Calculated properties

Calculations on CH3 on Mo(321) with optB88-vdW//rev-vdW-DF2 (remark: the same calculation in rev-vdW-DF2 missed its lab check on binding energies) yield a harmonic Gibbs free energy of adsorption at 10 Pa and 200 °C of -1.56 eV, a harmonic Gibbs free energy of adsorption at 10 Pa and 300 °C of -1.33 eV and a harmonic Gibbs free energy of adsorption at 10 Pa and 400 °C of -1.09 eV.